Simulation summary

DFT-PBE gives orthorhombic LiMoO<sub>6</sub>V (#40) a net spin moment of 0.00 μB/atom.
DFT-r2SCAN predicts that monoclinic P<sub>2</sub>Sc (#12) has a net spin moment of 0.00 μB/atom.
DFT-PBE gives hexagonal AgCsSe (#194) a net spin moment of 0.00 μB/atom.
DFT-r2SCAN gives tetragonal CuGaPdPt (#119) a net spin moment of 0.00 μB/atom.
DFT-r2SCAN gives Ni2Mo5Se13 (P-6m2) (remark: the magnetic order is undecided) a net spin moment of 0.05 μB/atom.
DFT-r2SCAN gives Heusler DyInPd<sub>2</sub> (remark: 4f moments left out) a net spin moment of 0.00 μB/atom.
r²SCANh gives tetragonal Cs2HgGeO4 (I-4) a net spin moment of 0.00 μB/atom.
r²SCAN+U gives monoclinic CaCr<sub>2</sub>F<sub>10</sub> (#5) a net spin moment of 0.00 μB/atom.